RuCo2PtAl4 (P4/mmm) by DFT (LDA) => density of states within about 0.4 eV of the Fermi level 0.365 states/eV per atom
tetragonal YZnGa2 (P4/mmm, #123), point defect V_Zn^0, 32-atom supercell, elemental reference states by r2SCAN+SOC (remark: doubtful: it includes the strain energy of another functional's geometry) => formation energy 0.98 eV
trigonal Ge2Bi2S5 (P-3m1, #164), two-dimensional structure, layer number N = 1 by r2SCAN+rVV10 => formation energy -0.34 eV per atom
tetragonal Sc2MnPd9 (P4/mmm, #123), point defect Mn_Pd^0 (site 1 of 4), 24-atom simulation cell by DFT (r2SCAN) => mean outward shift of the defect site's first shell of neighbours -0.025 Å, largest shift of a host atom 0.048 Å
scandium oxychloride, point defect Te_Cl in a sheet, substituted fraction x = 1/8 by rSCAN (remark: doubtful: it includes the strain energy of another functional's geometry) => substitution energy 3.35 eV
orthorhombic Pt2B (Fddd, #70), point defect Pt_i^0, in the boron-rich limit, using a cell of 24 atoms by PET-OMat-S (machine-learned potential) => formation energy 3.17 eV
Ta4ZnGaC2 (P-6m2) by DFT (PBEsol) => density of states within about 0.4 eV of the Fermi level 0.363 states/eV per atom
Mn2Rh6B (Fm-3m), (111) surface, 17.9 Å film by r2SCAN+rVV10 (remark: doubtful: it includes the strain energy of another functional's geometry) => surface energy 2.40 J/m²